Simulation summary

## Mg₈LaZn₄ [I4/mmm], neutral Hᵢ center, 52-atom supercell, elemental reference states
DFT-HSE06 results
remark: doubtful: it includes the strain energy of another functional's geometry
E_form: -0.2 eV